Calculated properties

HSE06, with the vacuum from r2SCAN+rVV10 run on monoclinic Tl3SbO3 (space group P21/c, monoclinic), (010) slab finished: ionization energy (HSE06) = 5.10 eV, EA (HSE06, most stable surface) = 2.70 eV
HSE06, with the vacuum from r2SCAN+rVV10 run on rhombohedral lithium bismuth oxide (LiBiO3) (space group R-3, rhombohedral), (0001) slab finished: ionization energy (HSE06) = 8.18 eV, EA (HSE06, most stable surface) = 5.50 eV
HSE06, with the vacuum from r2SCAN+rVV10 run on Zn2TaN3 (space group Cmc21), (100) surface finished: ionization energy (HSE06) = 6.33 eV, EA (HSE06, most stable surface) = 2.75 eV
HSE06, with the vacuum from r2SCAN+rVV10 run on orthorhombic TiOBr2 (space group Imm2, orthorhombic), (010) slab finished: ionization energy (HSE06) = 7.57 eV, EA (HSE06, most stable surface) = 4.93 eV